Simulation summary

B3LYP predicts that ordered Mg0.75Zn0.25O [Cmmm] (biaxially strained by -2% in the (001) plane) has a computed direct gap E_g,dir of 5.991 eV.
PET-OMAD-S (machine-learned potential) predicts that ordered InP0.5As0.5 [I-42d] has a single-crystal elastic constant C44 of 38.97 GPa, a ν_H of 0.292, a Vickers hardness (empirical model) of 4.325 GPa, an aggregate compressional wave velocity V_P of 4.331 km/s, an aggregate shear-wave velocity V_S of 2.346 km/s and a Debye temperature Θ_D from the average sound velocity of 260.6 K.